First-principles data

Q: What does r²SCAN + spin-orbit coupling give for Ba4Hf3S10 (space group I4/mmm) (remark: The undoped crystal's own electrons and holes change the coefficient by 10 μV/K or more up to 10¹⁹ per cm³ at 900 K, and the second set's often at heavier doping and lower temperature too. Those values hang on the gap, and on giving electrons and holes the same relaxation time. r2SCAN usually makes a gap too narrow. HSE06 gives these bands a gap of 1.43 eV)?
A: The σ/τ at zero doping and T = 600 K is 0.0012 ×10¹⁸ per Ω m s and the σ/τ at zero doping and T = 900 K is 0.044 ×10¹⁸ per Ω m s.

Task: estimate the r²SCAN result for ordered Hf0.5Zr0.5O2 (space group No. 88).
Answer: Hf–O nearest-neighbor distance 2.06 Å and Zr–O nearest-neighbor distance 2.07 Å

Task: estimate the r²SCAN+rVV10 result for Br3 Cu1 Rb1 (space group No. 139).
Answer: average frequency weighted by the Rb partial VDOS 59 cm^-1, average frequency weighted by the Cu partial VDOS 140 cm^-1 and average frequency weighted by the Br partial VDOS 93 cm^-1

Q: What does r²SCAN give for B2 Ru1 (space group No. 59)?
A: The orientation-averaged linear expansion coefficient α(300 K) is 4.9 ppm/°C, the average linear thermal expansion coefficient between 300 and 1000 K is 6.7 ppm/°C, the fully quasi-harmonic thermal expansion coefficient at 300 K is 5.0 ppm/°C, the Grüneisen parameter γ at 300 K is 1.39, the isochoric temperature derivative of pressure at 300 K is 4.2 MPa/K and the relative volume increase due to zero-point motion is 0.78 % of volume.